r2SCAN+rVV10 predicts that the reaction O-Zr(C5H5)(NMe2)(OH)* + H2O → O-Zr(C5H5)(OH)2* + HNMe2 (co-reactant's ligand exchange; following O-H* + ZrCp(NMe2)3 → O-Zr(C5H5)(NMe2)2* + HNMe2 and then O-Zr(C5H5)(NMe2)2* + H2O → O-Zr(C5H5)(NMe2)(OH)* + HNMe2; the grafted Zr is bonded to one O of the surface) on α-cristobalite SiO2(101) with a single-silanol density of 4.9 nm⁻² (1.63 nm² supercell) (remark: not checked against measurements) has an energy change on reactant adsorption (adsorbed minus separated) of -0.78 eV, a reaction energy with reactants and products at infinite separation of -0.53 eV, an energy of reaction with all products still adsorbed, relative to the isolated reactants of -1.39 eV and a desorption energy of the gaseous byproduct of 0.86 eV.